Simulation summary

Compound, System, Theory, Remark, Result
amorphous In-Zn-O with In:Zn = 1:2, "O atom (bonded to 2 In and 2 Zn; 2.73 Å from the defect) at interstitial H (charge -1; as H on metal; nearest metals In at 1.9 Å, In at 1.9 Å, In at 3.1 Å, Zn at 3.1 Å and Zn at 3.2 Å)", LAK on r2SCAN geometries, "such values missed their lab check; a learned potential made the glass; usually not the lowest form at this charge; the sign means little, as η is near 1", nuclear quadrupole coupling constant C_Q of ¹⁷O -2.00 MHz
amorphous InGaZnO4 of low density (5.24 g/cm³), "O atom (bonded to 2 In and 2 Zn; to 1 In and 2 Zn without the defect; 3.17 Å from the defect) at an O vacancy (charge +2; the missing O was bonded to 3 In and 1 Zn; nearest metals In at 2.4 Å, In at 2.6 Å, Zn at 2.8 Å, In at 3.2 Å and Zn at 3.3 Å)", HSE06 on r2SCAN geometries, such values missed their lab check; a learned potential made the glass; includes a lasting rearrangement of the glass, nuclear quadrupole coupling constant C_Q of ¹⁷O 1.97 MHz
amorphous In-Ga-Zn oxide (In:Ga:Zn = 3:1:2), "O atom (bonded to 2 In and 1 Zn; 3.80 Å from the defect) at an O vacancy holding one H (charge +1; as H on metal; the missing O was bonded to 3 In and 1 Zn; nearest metals Zn at 1.7 Å, In at 2.2 Å, In at 2.5 Å, In at 2.6 Å and In at 3.4 Å)", LAK on r2SCAN geometries, such values missed their lab check; a learned potential made the glass; includes a lasting rearrangement of the glass, nuclear quadrupole coupling constant C_Q of ¹⁷O 5.07 MHz
"In-Ga-Zn oxide (amorphous, 5:1:3 metal atomic ratio)", "O atom (bonded to 2 In and 2 Zn; 3.94 Å from the defect) at interstitial H (charge -1; as H on metal; nearest metals In at 1.8 Å, Zn at 1.9 Å, In at 2.3 Å, Ga at 2.5 Å and Zn at 3.4 Å)", HSE06 on r2SCAN geometries, such values missed their lab check; a learned potential made the glass; usually not the lowest form at this charge, nuclear quadrupole coupling constant C_Q of ¹⁷O -2.16 MHz
"In-Ga-Zn oxide (amorphous, 2:1:3 metal atomic ratio)", "O atom (bonded to 3 In and 1 Zn; 3.34 Å from the defect) at interstitial H (charge -1; as a hydroxyl; nearest metals In at 2.5 Å, Zn at 2.7 Å, In at 2.8 Å, In at 2.8 Å and In at 3.1 Å)", r2SCAN, "such values missed their lab check; a learned potential made the glass; it may ionize in a larger cell; metals trap two of the electrons, and in HSE06 such forms are almost never as stable as charge +1; includes a lasting rearrangement of the glass", nuclear quadrupole coupling constant C_Q of ¹⁷O -4.03 MHz; η (EFG) 0.65
"In-Ga-Zn oxide (amorphous, 5:1:6 metal atomic ratio)", "O atom (bonded to 1 In, 1 Ga and 2 Zn; 2.89 Å from the defect) at interstitial H (charge +1; as a hydroxyl; nearest metals Zn at 2.4 Å, Zn at 2.6 Å, In at 2.7 Å, In at 2.9 Å and Zn at 3.0 Å)", r2SCAN, such values missed their lab check; a learned potential made the glass, nuclear quadrupole coupling constant C_Q of ¹⁷O -2.25 MHz; η (EFG) 0.82
amorphous Ga-Zn-O with Ga:Zn = 5:1, "O atom (bonded to 2 Ga and 1 Zn at 1.85 to 2.01 Å), defect-free quenched configuration #2", LAK on r2SCAN geometries, such values missed their lab check; a learned potential made the glass, nuclear quadrupole coupling constant C_Q of ¹⁷O 5.08 MHz
"In-Ga-Zn oxide (amorphous, 1:3:2 metal atomic ratio)", "O atom (bonded to 2 In, 1 Ga and 1 Zn; 3.15 Å from the defect) at interstitial H (charge -1; as a hydroxyl; nearest metals Zn at 2.5 Å, In at 2.7 Å, Ga at 2.8 Å, In at 2.8 Å and In at 3.0 Å)", HSE06 on r2SCAN geometries, "such values missed their lab check; a learned potential made the glass; metals trap two of the electrons, and in HSE06 such forms are almost never as stable as charge +1; includes a lasting rearrangement of the glass", nuclear quadrupole coupling constant C_Q of ¹⁷O 3.87 MHz
amorphous In-Zn-O with In:Zn = 5:1, "O atom (bonded to 4 In at 2.06 to 2.36 Å), defect-free quenched configuration #2", HSE06 on r2SCAN geometries, such values missed their lab check; a learned potential made the glass, nuclear quadrupole coupling constant C_Q of ¹⁷O -2.57 MHz
"In-Ga-Zn oxide (amorphous, 1:1:2 metal atomic ratio)", "O atom (bonded to 2 In and 2 Zn; 3.53 Å from the defect) at an O vacancy holding one H (charge -1; as H on metal; the missing O was bonded to 1 In, 1 Ga and 2 Zn; nearest metals Zn at 2.0 Å, Ga at 2.0 Å, In at 2.1 Å, Zn at 2.3 Å and Zn at 3.4 Å)", HSE06 on r2SCAN geometries, "such values missed their lab check; a learned potential made the glass; it may ionize in a larger cell; metals trap two of the electrons, and in HSE06 such forms are almost never as stable as charge +1", nuclear quadrupole coupling constant C_Q of ¹⁷O 3.95 MHz
"In-Ga-Zn oxide (amorphous, 2:2:1 metal atomic ratio)", "O atom (bonded to 1 In and 2 Ga; 2.11 Å from the defect) at interstitial H (charge -1; as a hydroxyl; nearest metals Zn at 2.5 Å, Ga at 2.5 Å, In at 2.7 Å, Ga at 2.8 Å and Ga at 2.8 Å)", r2SCAN, "such values missed their lab check; a learned potential made the glass; metals trap two of the electrons, and in HSE06 such forms are almost never as stable as charge +1", nuclear quadrupole coupling constant C_Q of ¹⁷O 4.25 MHz; η (EFG) 0.83
"In-Ga-Zn oxide (amorphous, 1:1:4 metal atomic ratio)", "O atom (bonded to 1 In and 2 Zn; 2.98 Å from the defect) at interstitial H (charge +1; as a hydroxyl; nearest metals Zn at 2.5 Å, Zn at 2.5 Å, Zn at 2.6 Å, Zn at 2.7 Å and Ga at 3.2 Å)", r2SCAN, such values missed their lab check; a learned potential made the glass, nuclear quadrupole coupling constant C_Q of ¹⁷O -3.28 MHz; η (EFG) 0.81
non-crystalline Ga2O3, "O atom (bonded to 3 Ga; 3.41 Å from the defect) at interstitial H (charge -1; as H on metal; nearest metals Ga at 1.6 Å, Ga at 2.2 Å, Ga at 2.5 Å, Ga at 2.6 Å and Ga at 3.2 Å)", LAK on r2SCAN geometries, such values missed their lab check; a learned potential made the glass; usually not the lowest form at this charge; includes a lasting rearrangement of the glass, nuclear quadrupole coupling constant C_Q of ¹⁷O 5.29 MHz
amorphous In-Ga oxide (In:Ga = 3:1), "O atom (bonded to 4 In; 3.06 Å from the defect) at interstitial H (charge -1; as a hydroxyl; nearest metals In at 2.6 Å, In at 2.6 Å, In at 2.6 Å, In at 2.8 Å and In at 3.1 Å)", HSE06 on r2SCAN geometries, "such values missed their lab check; a learned potential made the glass; it may ionize in a larger cell; metals trap two of the electrons, and in HSE06 such forms are almost never as stable as charge +1; includes a lasting rearrangement of the glass", nuclear quadrupole coupling constant C_Q of ¹⁷O -2.00 MHz
amorphous In-Ga-Zn oxide (In:Ga:Zn = 2:1:2), "O atom (bonded to 2 In and 1 Zn; 3.86 Å from the defect) at interstitial H (charge -1; as a hydroxyl; nearest metals Zn at 2.3 Å, Ga at 2.5 Å, Ga at 2.5 Å, Zn at 2.6 Å and Zn at 2.8 Å)", r2SCAN, "such values missed their lab check; a learned potential made the glass; metals trap two of the electrons, and in HSE06 such forms are almost never as stable as charge +1", nuclear quadrupole coupling constant C_Q of ¹⁷O 4.79 MHz; η (EFG) 0.43
"In-Ga-Zn oxide (amorphous, 2:1:1 metal atomic ratio)", "O atom (bonded to 3 In; 2.75 Å from the defect) at an O vacancy (charge +2; the missing O was bonded to 4 In; nearest metals In at 2.1 Å, In at 2.5 Å, In at 2.6 Å, In at 2.7 Å and Zn at 3.6 Å)", r2SCAN, such values missed their lab check; a learned potential made the glass, nuclear quadrupole coupling constant C_Q of ¹⁷O 5.58 MHz; η (EFG) 0.46
amorphous In-Ga-Zn oxide (In:Ga:Zn = 10:1:1), "O atom (bonded to 3 In; to 4 In without the defect; 2.63 Å from the defect) at interstitial H (charge -1; as a hydroxyl; nearest metals In at 2.6 Å, Zn at 2.6 Å, In at 2.7 Å, In at 2.8 Å and Zn at 2.9 Å)", HSE06 on r2SCAN geometries, "such values missed their lab check; a learned potential made the glass; it may ionize in a larger cell; metals trap two of the electrons, and in HSE06 such forms are almost never as stable as charge +1", nuclear quadrupole coupling constant C_Q of ¹⁷O 5.28 MHz
amorphous Ga-Zn-O with Ga:Zn = 1:5, "O atom (bonded to 1 Ga and 3 Zn at 1.87 to 2.08 Å), defect-free quenched configuration #1", r2SCAN, such values missed their lab check; a learned potential made the glass, nuclear quadrupole coupling constant C_Q of ¹⁷O -3.05 MHz; η (EFG) 0.45
amorphous In-Zn-O with In:Zn = 1:3, "O atom (bonded to 1 In and 3 Zn; 2.99 Å from the defect) at interstitial H (charge -1; as H on metal; nearest metals In at 2.0 Å, In at 2.1 Å, Zn at 2.4 Å, Zn at 2.6 Å and Zn at 2.7 Å)", r2SCAN, such values missed their lab check; a learned potential made the glass; usually not the lowest form at this charge, nuclear quadrupole coupling constant C_Q of ¹⁷O -2.56 MHz; η (EFG) 0.87
amorphous In-Ga oxide (In:Ga = 1:2), "O atom (bonded to 3 In and 1 Ga at 2.11 to 2.31 Å), defect-free, quenched sample 2", LAK on r2SCAN geometries, such values missed their lab check; a learned potential made the glass, nuclear quadrupole coupling constant C_Q of ¹⁷O -2.16 MHz
"In-Ga-Zn oxide (amorphous, 1:3:6 metal atomic ratio)", "O atom (bonded to 1 In and 3 Zn at 1.93 to 2.20 Å), defect-free quenched configuration #2", r2SCAN with semicore states, such values missed their lab check; a learned potential made the glass, nuclear quadrupole coupling constant C_Q of ¹⁷O -2.19 MHz
amorphous In-Ga-O with In:Ga = 2:1, "O atom (bonded to 4 In; 2.58 Å from the defect) at interstitial H (charge -1; as a hydroxyl; nearest metals In at 2.4 Å, In at 2.5 Å, In at 2.6 Å, Ga at 2.8 Å and In at 3.1 Å)", r2SCAN, "such values missed their lab check; a learned potential made the glass; the structure isn't a minimum in HSE06; it may ionize in a larger cell; metals trap two of the electrons, and in HSE06 such forms are almost never as stable as charge +1", nuclear quadrupole coupling constant C_Q of ¹⁷O -2.32 MHz; η (EFG) 0.55
amorphous Ga-Zn-O with Ga:Zn = 2:1, "O atom (bonded to 4 Ga; 3.46 Å from the defect) at an O vacancy holding one H (charge -1; as H on metal; the missing O was bonded to 3 Ga; nearest metals Ga at 1.9 Å, Ga at 1.9 Å, Ga at 2.3 Å, Zn at 3.2 Å and Ga at 3.3 Å)", LAK on r2SCAN geometries, "such values missed their lab check; a learned potential made the glass; metals trap two of the electrons, and in HSE06 such forms are almost never as stable as charge +1", nuclear quadrupole coupling constant C_Q of ¹⁷O 2.78 MHz
non-crystalline In2O3, "O atom (bonded to 4 In at 2.08 to 2.21 Å), defect-free quenched configuration #3", r2SCAN, such values missed their lab check; a learned potential made the glass, nuclear quadrupole coupling constant C_Q of ¹⁷O -1.64 MHz; η (EFG) 0.88
"In-Ga-Zn oxide (amorphous, 1:4:1 metal atomic ratio)", "O atom (bonded to 3 Ga; 3.57 Å from the defect) at an O vacancy holding two H (charge +2; as one H on metal and a hydroxyl; the missing O was bonded to 1 In and 2 Ga; nearest metals Ga at 1.6 Å, Ga at 2.0 Å, In at 2.6 Å, Ga at 3.2 Å and Ga at 3.3 Å)", HSE06 on r2SCAN geometries, such values missed their lab check; a learned potential made the glass, nuclear quadrupole coupling constant C_Q of ¹⁷O 4.15 MHz
amorphous In-Zn oxide (In:Zn = 1:5), "O atom (bonded to 4 Zn at 1.92 to 2.12 Å) (the lower in coupling of 2 such), defect-free, quenched sample 1", r2SCAN, such values missed their lab check; a learned potential made the glass, nuclear quadrupole coupling constant C_Q of ¹⁷O -1.69 MHz; η (EFG) 0.74
"In-Ga-Zn oxide (amorphous, 4:2:3 metal atomic ratio)", "O atom (bonded to 2 In, 1 Ga and 1 Zn; 3.15 Å from the defect) at interstitial H (charge -1; as a hydroxyl; nearest metals In at 2.3 Å, Zn at 2.5 Å, In at 2.6 Å, Zn at 2.8 Å and In at 2.9 Å)", r2SCAN, "such values missed their lab check; a learned potential made the glass; metals trap two of the electrons, and in HSE06 such forms are almost never as stable as charge +1; includes a lasting rearrangement of the glass", nuclear quadrupole coupling constant C_Q of ¹⁷O 2.38 MHz; η (EFG) 0.67
amorphous In-Ga-O with In:Ga = 1:1, "O atom (bonded to 2 In and 1 Ga; 2.67 Å from the defect) at interstitial H (charge -1; as a hydroxyl; nearest metals In at 2.4 Å, Ga at 2.5 Å, In at 2.5 Å, In at 2.7 Å and Ga at 3.0 Å)", LAK on r2SCAN geometries, "such values missed their lab check; a learned potential made the glass; metals trap two of the electrons, and in HSE06 such forms are almost never as stable as charge +1; includes a lasting rearrangement of the glass", nuclear quadrupole coupling constant C_Q of ¹⁷O 4.13 MHz
"In-Ga-Zn oxide (amorphous, 4:1:1 metal atomic ratio)", "O atom (of a hydroxyl; neighbours In at 2.18 Å (which has 6 O), In at 2.18 Å (6 O), In at 2.27 Å (6 O); H at 0.980 Å; 0.98 Å from the defect) at interstitial H (charge -1; as a hydroxyl; nearest metals Zn at 2.3 Å, In at 2.5 Å, In at 2.6 Å, In at 2.6 Å and In at 2.8 Å)", LAK on r2SCAN geometries, "such values missed their lab check; a learned potential made the glass; it may ionize in a larger cell; metals trap two of the electrons, and in HSE06 such forms are almost never as stable as charge +1", nuclear quadrupole coupling constant C_Q of ¹⁷O -6.67 MHz; η (EFG) 0.29